First-principles data

gallium zinc oxide (amorphous, 1 Ga per 2 Zn), Zn atom (bonded to 3 O; to 4 O without the defect; 2.43 Å from the defect) at an O vacancy holding one H (charge +1; as H on metal; the missing O was bonded to 1 Ga and 3 Zn; nearest metals Ga at 1.8 Å, Zn at 1.9 Å, Zn at 2.4 Å, Zn at 3.0 Å and Zn at 3.2 Å)
functional: DFT-r2SCAN
remark: such values missed their lab check; a learned potential made the glass
C_Q(⁶⁷Zn): 51.7 MHz
η (EFG): 0.76